Computed values

## TiCoGe [P6̄2m], -1.5% (0001) biaxial strain
MACE-MPA-0 (machine-learned potential) results
energy relative to the unstrained cell: 4.031 meV/atom
mean in-plane stress, positive in tension: -3.254 GPa

## ordered Ga₁.₅Al₀.₅O₃ [Cm], +1.5% uniaxial deformation along [001]
SevenNet-0 (machine-learned potential) results
energy relative to the unstrained cell: 1.511 meV/atom
uniaxial stress, positive in tension: 3.067 GPa

## zinc-blende CuCl [F-43m], -1.5% biaxial strain in the (110) plane
DFT (PBE) results
energy relative to the unstrained cell: 1.830 meV/atom
mean in-plane stress, positive in tension: -0.883 GPa

## BiSbS₃, two-dimensional (2D) nanosheet, biaxial in-plane strain ε = +6%
PET-MAD-S 1.6 (machine-learned potential) results
energy relative to the unstrained cell: 48.45 meV/atom
mean in-plane stress, positive in tension: 4.354 N/m

## TaWS₄ [P3̄m1], +1.2% (0001) biaxial strain
PBE+D3(BJ) results
energy relative to the unstrained cell: 4.350 meV/atom
mean in-plane stress, positive in tension: 3.287 GPa

## Pt₂Ni₂SiGe₃ [Pm], +1.2% uniaxial deformation along [010]
PET-OMat-S (machine-learned potential) results
energy relative to the unstrained cell: 0.377 meV/atom
uniaxial stress, positive in tension: 0.709 GPa

## ordered CoGe₀.₂₅Si₀.₇₅ [R3], under +1.2% shear between [0001] and [112̄0]
rev-vdW-DF2 results
energy relative to the unstrained cell: 0.497 meV/atom
shear stress: 1.184 GPa

## TaVO₅ [C2/m], +1% (001) biaxial strain
PET-OMat-S (machine-learned potential) results
energy relative to the unstrained cell: 1.668 meV/atom
mean in-plane stress, positive in tension: 1.648 GPa

## GeSiO4 [Cmmm], +1% biaxial strain in the (100) plane, other dimensions held
PET-OMAD-S (machine-learned potential) results
energy relative to the unstrained cell: 3.749 meV/atom
mean in-plane stress, positive in tension: 6.713 GPa

## PdNiGe₂ [P2₁/m], +3% (010) biaxial strain
CHGNet 0.3.0 (machine-learned potential) results
energy relative to the unstrained cell: 4.529 meV/atom
mean in-plane stress, positive in tension: 1.663 GPa

## ordered TaS₀.₇₅Se₁.₂₅ [Pm], +0.5% (001) biaxial strain
PBE+D3(BJ) results
energy relative to the unstrained cell: 0.543 meV/atom
mean in-plane stress, positive in tension: 1.088 GPa

## Ba₂ZrSnO₆ [Fm3̄m], +1% (001) biaxial strain
DFT (PBE) results
energy relative to the unstrained cell: 2.431 meV/atom
mean in-plane stress, positive in tension: 2.798 GPa